Calculated properties

Compound  Space group  Functional  Result
tetragonal strontium carbide  -  hybrid DFT (HSE06)  computed band gap 2.97 eV
BeHgSi2As4  I-4  DFT (r2SCAN)  formation energy -0.13 eV per atom